At the DFT (PBEsol) level, ZrSnHf₄O₁₂ (I222) shows a mass per unit volume of 4.204 g/cm³, an average nearest-neighbor distance ⟨dNN⟩ of 1.941 angstrom, a unit-cell edge length a of 6.133 angstrom, a unit-cell parameter b of 10.66 angstrom, a lattice parameter c of 13.48 angstrom and an average bond length from Zr to its 4 closest atoms of 1.947 angstrom.